Calculations on selenium incorporated on the arsenic sublattice in ordered GaP0.5As0.5 (No. 8) (biaxially strained by -0.75% in the (11-20) plane ({110} in cubic notation), 11.1% replaced by selenium) with LDA yield a calculated largest eigenvalue gap in the neighborhood of the Fermi level of 1.034 eV and a calculated HOMO-LUMO gap of 0.000 eV. In the lab, undoped GaP0.5As0.5 (alloy, F-43m) shows a band gap of 2.05 eV.